Task: estimate the rev-vdW-DF2 result for CH3N(ads) on Co(0001).
Answer: shortest bond from adsorbate N to surface Co 1.85 Å, C-H bond length within the adsorbate 1.10 Å and C-N bond length within the adsorbate 1.46 Å